Simulation summary

* a-SiO2 terminated by OH at an areal density of 4.1 nm⁻², band of the antisymmetric C-H stretch of CH2 bonded to C and N (the higher in wavenumber of 2 such; one mode per cell) at the reacting site before the step O-H* + (O)2Hf(NEtMe)2* → (O)3Hf(NEtMe)* + HNEtMe (earlier: Hf(NEtMe)4 binds at O-H and loses NEtMe as HNEtMe, then the grafted group loses NEtMe as HNEtMe to another O-H), 1.5 nm² cell: DFT (PBEsol) (remark: not checked against measurements; one small patch, and a learned potential made the glass) IIR per cell (E ⊥ surface) 0.7 km/mol
* a-HfO2 terminated by OH at an areal density of 6.7 nm⁻², band of the rock of CH3 bonded to Si (mixed with the antisymmetric Si-C stretch of CH3 bonded to Si; bend of OH bonded to two Hf; the 2nd highest in wavenumber of 3 such; 2 modes per cell) at the reacting site after the step O-H* + SiMe3(NMe2) → O-SiMe3* + HNMe2, 1.2 nm² cell: DFT (PBEsol) (remark: not checked against measurements; one small patch, and a learned potential made the glass; the product may have lower forms) IIR per cell (E ⊥ surface) 6.9 km/mol
* bare Si(001) slab with the (2×1) reconstruction, band of the Ge-O stretch of OH bonded to Ge (one mode per cell) at the reacting site after the step H2O(g) → OH* + H* (at neighbouring atoms of two dimers in one row (bare Ge and bare Ge)), 2.4 nm² cell: DFT (PBEsol) (remark: not checked against measurements; the product may have lower forms; rough, from few k-points) infrared band strength per cell, summed over the two in-plane axes 25 km/mol
* hydroxylated monoclinic ZrO2(001) (bridging OH density 7.5 nm⁻²), band of the skeletal bend at Zr bonded to six O (mixed with the skeletal bend at Zr bonded to seven O; symmetric Hf-O stretch of O bonded to Hf and two Zr; one mode per cell) at the reacting site after the step O-H* + HfCl4 → O-HfCl3* + HCl, 1.1 nm² cell: r2SCAN+rVV10 (remark: not checked against measurements; the product may have lower forms) IIR per cell (E ⊥ surface) 94 km/mol
* otherwise H-covered Ge(001)-2×1, band of the twist of BH2 bonded to two Ge (mixed with the wag of H bonded to B and Ge; one mode per cell) at the reacting site after the step B2H6(g) → BH3* + BH3(g) (at the two atoms of one dimer (bare Ge and bare Ge)), 2.6 nm² cell: DFT (PBEsol) (remark: not checked against measurements; the product may have lower forms; rough, from few k-points) infrared band strength per cell, summed over the two in-plane axes 0.6 km/mol
* clean Ru(0001), band of the symmetric C-H stretch of CH3 bonded to three Ru (one mode per cell) at the reacting site after the step GaMe3 → GaMe2* + Me*, 1.0 nm² cell: rev-vdW-DF2 (remark: not checked against measurements; the product may have lower forms) IIR per cell (E ⊥ surface) 0.0 km/mol
* hydroxylated α-Al2O3(0001) surface with 15.3 bridging OH groups per nm², band of the O-H stretch of hydrogen-bonded OH bonded to two Al and Ru (the lower in wavenumber of 2 such; one mode per cell) at the reacting site after the step O-H* + RuCp2 → O-Ru(C5H5)* + CpH, 1.4 nm² cell: r2SCAN+rVV10 (remark: not checked against measurements; the product may have lower forms) IIR per cell (E ⊥ surface) 9.7 km/mol
* β-Si3N4(0001) with surface densities of 6.0 nm⁻² for NH2 and 6.0 nm⁻² for NH, band of the scissor of CH2 bonded to C and N (mixed with the antisymmetric deformation of CH3 bonded to C; the higher in wavenumber of 2 such; one mode per cell) at the reacting site before the step N-Hf(NH2)(NEtMe)2* + NH3 → N-Hf(NH2)2(NEtMe)* + HNEtMe (earlier: Hf(NEtMe)4 binds at N-H and loses NEtMe as HNEtMe, then NH3 replaces the grafted group's NEtMe with NH2, releasing HNEtMe), 1.5 nm² cell: DFT (PBEsol) (remark: not checked against measurements) IIR per cell (E ⊥ surface) 0.4 km/mol
* a-InGaZnO4 terminated by OH at an areal density of 6.9 nm⁻², band of the antisymmetric W-F stretch of F bonded to W (mixed with the W-O stretch of OH bonded to Ga and W; the lower in wavenumber of 2 such; one mode per cell) at the reacting site before the step O-WF5* + H2O → O-WF4(OH)* + HF (earlier: WF6 binds at O-H and loses F as HF), 1.2 nm² cell: DFT (PBEsol) (remark: not checked against measurements; one small patch, and a learned potential made the glass; less sure, as it couples to atoms that were held) IIR per cell (E ⊥ surface) 5.2 km/mol
* GaN(10-10) passivated with one NH2 group on every outermost Ga and one H atom on every outermost N, band of the Ga-N stretch of NH2 bonded to Ga (2 modes per cell) at the reacting site after the step N-H* + HfCl4 → N-HfCl3* + HCl, 1.0 nm² cell: DFT (PBEsol) (remark: not checked against measurements; the product may have lower forms; rough, from few k-points) infrared band strength per cell, summed over the two in-plane axes 120 km/mol
* anatase TiO2(001) covered with terminal (on-top) OH at 4.7 per nm², band of the O-H stretch of hydrogen-bonded OH bonded to Ti (the lower in wavenumber of 2 such; 2 modes per cell), 1.3 nm² cell: rev-vdW-DF2 (remark: not checked against measurements; the real surface's full reconstruction is left out) IIR per cell (E ⊥ surface) 32 km/mol
* clean InP(110), band of the symmetric Mo-O stretch of O bonded to In and Mo (one mode per cell) at the reacting site after the step MoO2Cl2 → MoO2Cl* + Cl*, 1.5 nm² cell: DFT (PBEsol) (remark: not checked against measurements; the product may have lower forms) IIR per cell (E ⊥ surface) 0.2 km/mol